crystal	case	functional	remark	result
pristine platinum (111) substrate	C atom (in C12H9Co2O6; bonded to O and Co, and to Pt of the surface; one of 4 alike) of reacted dicobalt hexacarbonyl tert-butylacetylene (split into C12H9Co2O6 (on Pt) and H (on Pt)), θ = 0.94 nm⁻²	r²SCAN on r²SCAN+rVV10 geometries	other products may be lower	Q_Bader of C (ground state) 0.93 e; final-state partial charge on C from Bader analysis, including the charge of the core hole 0.25 e; extra electrons in the adsorbate's Bader volumes with the core hole relative to the ground state (overestimate of charge transfer) 1.05; CLS_max − CLS_min for C 1s over like atoms (initial state) 0.05 eV
4H-carborundum	Sc-H pair (Sc_Si–H_i), 4H polytype, charge -2, on the Si site with 4 C at 1.88 to 1.89 Å, atom: C with 3 Si at 1.80 to 1.83 Å and 1 Sc at 2.13 Å, 2.1 Å from the defect	r²SCAN	-	QTAIM atomic charge of C in the ground state -2.64 e; defect-induced change in the Bader charge on carbon 0.09 e
TaN(100) (cubic, clean, distorted)	C atom (bonded to F and 2 C) of intact adsorbed hexafluorobutadiene, θ = 0.65 nm⁻²	r²SCAN on r²SCAN+rVV10 geometries	the thin slab distorts; the surface is metastable, as it has a lower form; at best metastable, as a reacted form is lower	Q_Bader of C (ground state) 0.59 e; final-state partial charge on C from Bader analysis, including the charge of the core hole -0.50 e; extra electrons in the adsorbate's Bader volumes with the core hole relative to the ground state (overestimate of charge transfer) 0.89
(101) surface of α-cristobalite SiO2 with a single-silanol density of 4.9 nm⁻²	C atom (in a molecule with no bond to the surface; bonded to 3 H and C; one of 2 alike) of intact adsorbed Et2S, θ = 0.61 nm⁻²	r²SCAN on r²SCAN+rVV10 geometries	-	Q_Bader of C (ground state) 0.05 e; final-state partial charge on C from Bader analysis, including the charge of the core hole -1.10 e; extra electrons in the adsorbate's Bader volumes with the core hole relative to the ground state (overestimate of charge transfer) 0.06
pristine ruthenium (0001) substrate	C atom (bonded to O and 2 C, and to Ru of the surface; C-O 1.30 Å, C-C 1.46 to 1.49 Å, C-surface Ru 2.48 Å) of intact adsorbed Ru(acac)3, θ = 0.63 nm⁻²	r²SCAN on r²SCAN+rVV10 geometries	partly dissociated, with a bond stretched by over 18%	Q_Bader of C (ground state) 0.66 e; final-state partial charge on C from Bader analysis, including the charge of the core hole -0.47 e; extra electrons in the adsorbate's Bader volumes with the core hole relative to the ground state (overestimate of charge transfer) 0.93
a-Al2O3 with OH coverage of 7.2 nm⁻²	C atom (bonded to 3 H and N; one of 4 alike) of intact adsorbed W(NtBu)2(NMe2)2, θ = 0.45 nm⁻²	r²SCAN on r²SCAN+rVV10 geometries	one small patch, and a learned potential made the glass; the surface is metastable, as it has a lower form; at best metastable, as a reacted form is lower	Q_Bader of C (ground state) 0.30 e; final-state partial charge on C from Bader analysis, including the charge of the core hole -0.78 e; extra electrons in the adsorbate's Bader volumes with the core hole relative to the ground state (overestimate of charge transfer) 0.10; CLS_max − CLS_min for C 1s over like atoms (initial state) 0.39 eV
amorphous InGaZnO4 with 6.9 OH per nm²	C atom (in C2H6GaO; bonded to 3 H and C) of the adsorbed product of the step O-GaEt2* + H2O → O-GaEt(OH)* + C2H6 (earlier: GaEt3 binds at O-H and loses Et as C2H6), coverage 0.86 per nm²	r²SCAN on r²SCAN+rVV10 geometries	one small patch, and a learned potential made the glass; the surface is metastable, as it has a lower form; the product may have lower forms	Q_Bader of C (ground state) 0.03 e
Mo(110)-(2×1) with 0.5 ML of O in threefold hollow sites	C atom (bonded to 2 H, O and C; C-O 1.44 Å, C-C 1.51 Å; one of 2 alike) of intact adsorbed Si(OEt)4, θ = 0.89 nm⁻²	r²SCAN on r²SCAN+rVV10 geometries	at best metastable, as a reacted form is lower	Q_Bader of C (ground state) 0.46 e
hydroxylated hexagonal La2O3(0001), with 10.0 OH per nm²	C atom (in C2H6Al; bonded to 3 H and Al; one of 2 alike) of the adsorbed product of the step O-H* + AlMe3 → O-AlMe2* + CH4, coverage 0.83 per nm²	r²SCAN on r²SCAN+rVV10 geometries	one of several forms of this termination; the surface is metastable, as it has a lower form; the product may have lower forms	Q_Bader of C (ground state) -0.63 e; CLS_max − CLS_min for C 1s over like atoms (initial state) 0.06 eV
a-HfO2 with OH coverage of 6.7 nm⁻²	C atom (in C9H21O3Ti; bonded to 3 H and C; one of 6 alike) of the adsorbed product of the step O-H* + Ti(OiPr)4 → O-Ti(OiPr)3* + iPrOH, θ = 0.84 nm⁻²	r²SCAN on r²SCAN+rVV10 geometries	one small patch, and a learned potential made the glass; the product may have lower forms	Q_Bader of C (ground state) 0.04 e; final-state partial charge on C from Bader analysis, including the charge of the core hole -1.11 e; extra electrons in the adsorbate's Bader volumes with the core hole relative to the ground state (overestimate of charge transfer) 0.13; CLS_max − CLS_min for C 1s over like atoms (initial state) 0.35 eV
pristine (-111) facet of m-ZrO2	C atom (bonded to 3 H and Si; one of 3 alike) of intact adsorbed SiHMe3, θ = 0.75 nm⁻²	r²SCAN on r²SCAN+rVV10 geometries	at best metastable, as a reacted form is lower	Q_Bader of C (ground state) -0.75 e; final-state partial charge on C from Bader analysis, including the charge of the core hole -1.41 e; extra electrons in the adsorbate's Bader volumes with the core hole relative to the ground state (overestimate of charge transfer) 0.09; CLS_max − CLS_min for C 1s over like atoms (initial state) 0.27 eV
bare C54-TiSi2(001)	C atom (bonded to 3 H and N; C-N 1.43 Å) of intact adsorbed W(NtBu)2(NMe2)2, coverage 0.64 per nm²	r²SCAN on r²SCAN+rVV10 geometries	the thin slab distorts; the surface is metastable, as it has a lower form; partly dissociated, with a bond stretched by over 18%; a bond of the surface opens	Q_Bader of C (ground state) 0.38 e; final-state partial charge on C from Bader analysis, including the charge of the core hole -0.76 e; extra electrons in the adsorbate's Bader volumes with the core hole relative to the ground state (overestimate of charge transfer) 0.58